| Formula | Space group | Case | Theory | Mean atomic volume [Å³ per atom] |
|---|---|---|---|---|
| PtSiCSn | P3m1 | at 12 GPa | DFT (PBE) | 15 |
| FeCoNi | Imm2 | - | MEAM (force field) | 11 |
| As3SbSe3Te3 | Pm | - | r2SCAN+rVV10 | 27 |
| LaY3O6 | R3 | -1.2% biaxial strain in the (0001) plane | DFT (PBEsol) | 15 |
| Sr2ZrNbO6 | P4/mmm | at 6 GPa | DFT (PBE) | 13 |
| TaNbAsP | Pc | - | DFT (PBE) | 17 |
| La2CoHfO6 | P4/mmm | - | DFT (PBEsol) | 12 |
| SnSi3O8 | Fmm2 | - | r2SCAN meta-GGA | 20 |